Calculated properties

Crystal; Case; Theory; Remark; Segregation energy from a substitutional site in bulk Ru (negative if bound) (most stable site) [eV]
Cl at the (10-12)[1-210] symmetric tilt grain boundary in hcp Ru; one solute atom per 0.69 nm²; PBEsol; the same calculation in r2SCAN missed its lab check; -1.09